With PBEsol, we obtain for a chromium-for-nickel substitution in NiTl2OsO6 (Fm-3m, No. 225) (substitution level 1/4) (remark: not the ground state; doubtful: the moment doesn't fit the electron count, so bands are partly filled on this k-mesh) a cell spin magnetic moment of 7.778 μ_B and a highest spin moment of any atom of 2.115 μ_B.
With HSE06, we obtain for a slab model of the (11-20) surface of TiAuAl (approximately 11 Å thick) a density of electronic states g(E) within roughly 0.2 eV on either side of the Fermi level of 0.518 states/eV per atom.
With PBEsol, we obtain for Cu3SbTe2Se2 (C2, No. 5) a volumetric mass density of 6.123 g/cc, an avg. NN distance r_NN of 2.449 Å, an a-axis lattice constant of 12.94 Å, a unit cell dimension b of 5.829 Å, a lattice parameter c of 5.835 Å and a conventional unit cell angle β of 116.6 degrees.
Calculations on a neutral Sn-on-In antisite (site 1 of 4) in In9Sn2Bi (P4/mmm) (24-atom cell, from the pure elements) with LDA (remark: doubtful: it includes the strain energy of another functional's geometry) yield an E_form of 0.11 eV.
With PBEsol, we obtain for ordered YAgTe1.5S0.5 (Cm, No. 8) an incompressibility of 51 GPa.
With HSE12, we obtain for LaYPd2 (P4/mmm, No. 123) a density of electronic states g(E) within roughly 0.4 eV on either side of the Fermi level of 0.581 states/eV per atom.
Calculations on a (001)-oriented surface of scheelite scandium orthovanadate (7.9 Å thick) with PET-MAD-S 1.6 (machine-learned potential) yield a surface energy of 0.64 J m⁻².
With optB88-vdW, we obtain for a potassium-for-cesium substitution in CsZn4P3 (P4/mmm, No. 123) (substitution level 1/4) a calculated energy gap between occupied and unoccupied states of 0.117 eV.
With PBEsol, we obtain for SrAu4ZnIn (I-4m2) a density of electronic states g(E) within roughly 0.2 eV on either side of the Fermi level of 0.374 states/eV per atom.
Calculations on a neutral Y-on-Zn antisite in Y4AgZn (P4/mmm) (24-atom cell) with r²SCAN yield a density of electronic states g(E) within roughly 0.4 eV on either side of the Fermi level of 1.171 states/eV per atom.
Calculations on Co5Pd4Ni (P3m1, No. 156) with WC yield a density of electronic states g(E) within roughly 0.4 eV on either side of the Fermi level of 1.079 states/eV per atom, a near-E_F spin polarization of -66.94 % and a highest spin moment of any atom of 1.954 μ_B.
Calculations on MnFePt2Ni8 (C2/m, No. 12) with PET-OMat-S (machine-learned potential) yield an average volume per atom of 11.9 Å^3/atom.
Calculations on a chlorine-for-selenium substitution (next to 2 Sc and 4 Y) in YScSe2 (P4/mmm, No. 123) (substitution level 1/16) with LDA yield a density of electronic states g(E) within roughly 0.4 eV on either side of the Fermi level of 0.644 states/eV per atom.
With LDA, we obtain for the neutral gold vacancy in BaCaMgAu2 (I-4m2, No. 119) (relative to the pure elements, supercell of 25 atoms) (remark: doubtful: it includes the strain energy of another functional's geometry) an E_form of 1.77 eV.
With TASK, we obtain for a bismuth-for-selenium substitution (site 3 of 3) in Cd5ZnS3Se3 (R3, No. 146) (substitution level 1/12) a calculated largest eigenvalue gap in the neighborhood of the Fermi level of 1.137 eV and a calculated energy gap between occupied and unoccupied states of 0.000 eV.
With HSE06, we obtain for a (11-20)-oriented surface of HfWN (P3m1, No. 156) (7.8 Å thick) a vacuum work function of 3.22 eV.
Calculations on AgHgPS4 (I-4, No. 82) with PBEsol yield an average volume per atom of 23.5 Å^3/atom.
Calculations on a (100)-oriented surface of TiNiGe2 (P4/nmm, No. 129) (7.4 Å thick) with MACE-MPA-0 (machine-learned potential) yield a surface energy of 1.51 J m⁻².
Calculations on the neutral rhodium self-interstitial in SrRh6SiAs3 (P-6m2, No. 187) (relative to the pure elements, supercell of 33 atoms) with r²SCAN (remark: doubtful) yield an E_form of 4.30 eV.
Calculations on a scandium-for-zirconium substitution in ZrMn4In (F-43m, No. 216) (substitution level 1/4) with PBEsol+DMFT yield a largest persistent d-electron local moment in the paramagnet of 3.140 μ_B and a highest instantaneous on-site magnetic moment of the d electrons of 3.414 μ_B.
With PET-OMat-S (machine-learned potential), we obtain for the (111) surface of Nb2Ru6B (Fm-3m) (13.6 Å film) a surface energy of 2.31 J m⁻².
With PBEsol, we obtain for a (101)-oriented surface of Fe4CoSi (P4/mmm, No. 123) (10.6 Å thick) a total magnetic moment per atom of 1.73 μB/atom.
Calculations on an arsenic-for-tellurium substitution (site 1 of 2) in Zr3SSe3Te2 (P3m1, No. 156) (substitution level 1/8) with LDA yield a density of electronic states g(E) within roughly 0.4 eV on either side of the Fermi level of 0.252 states/eV per atom.
Calculations on a (100)-oriented surface of AuCu5 (Cmmm, No. 65) (5.5 Å thick) with r²SCAN yield a surface energy of 1.61 J m⁻².